Simulation summary

crystal & theory & result \\
\hline
In$_{x}$Ga$_{1-x}$As (x = 0.125)/In$_{0.5625}$Al$_{0.3125}$Ga$_{0.125}$P heterostructure (substrate: In$_{0.0625}$Al$_{0.875}$Ga$_{0.0625}$As(001)) & HSE06 + SOC & electron barrier from the first layer into the second 0.487 eV; hole barrier from the first layer into the second 0.649 eV; calculated first layer's gap 1.06 eV; calculated second layer's gap 2.20 eV \\
In0.1875Ga0.8125As0.6875Sb0.3125/AlAs0.5625Sb0.4375 on InP(001) & HSE06 + SOC & electron barrier from the first layer into the second 0.579 eV; hole barrier from the first layer into the second 0.405 eV; calculated first layer's gap 0.569 eV; calculated second layer's gap 1.55 eV \\
In0.75Ga0.25As/AlAs0.5Sb0.5 on AlAs0.25Sb0.75(001) & HSE06 + SOC & electron barrier from the first layer into the second 1.05 eV; hole barrier from the first layer into the second 0.0500 eV; calculated first layer's gap 0.319 eV; calculated second layer's gap 1.42 eV \\
Al$_{x}$Ga$_{1-x}$N (x = 0.625)/GaN heterostructure (substrate: Al$_{0.625}$Ga$_{0.375}$N(10$\bar{1}$0)) & HSE06 + SOC & electron barrier from the first layer into the second -0.667 eV; calculated first layer's gap 4.62 eV; calculated second layer's gap 3.40 eV \\
In$_{x}$Ga$_{1-x}$As (x = 0.125)/Al$_{0.625}$Ga$_{0.375}$As$_{0.875}$Sb$_{0.125}$ heterostructure (substrate: In$_{0.125}$Ga$_{0.875}$As(001)) & HSE06 + SOC & electron barrier from the first layer into the second 0.552 eV; hole barrier from the first layer into the second 0.111 eV; calculated first layer's gap 1.05 eV; calculated second layer's gap 1.71 eV \\
Si0.125Ge0.875/Si on Si0.75Ge0.25(110) & HSE06 + SOC & electron barrier from the first layer into the second -0.317 eV; hole barrier from the first layer into the second 0.821 eV; calculated first layer's gap 0.549 eV; calculated second layer's gap 1.05 eV \\
Ge/Si$_{1-x}$Ge$_{x}$ (x = 0.625) heterostructure (substrate: Si$_{0.375}$Ge$_{0.625}$(001)) & HSE06 + SOC & electron barrier from the first layer into the second -0.145 eV; hole barrier from the first layer into the second 0.388 eV; calculated first layer's gap 0.695 eV; calculated second layer's gap 0.938 eV \\
In0.5Ga0.5As0.9375Sb0.0625/Al0.6875Ga0.3125As0.375Sb0.625 on InP(001) & HSE06 + SOC & electron barrier from the first layer into the second 1.01 eV; hole barrier from the first layer into the second -0.181 eV; calculated first layer's gap 0.562 eV; calculated second layer's gap 1.39 eV \\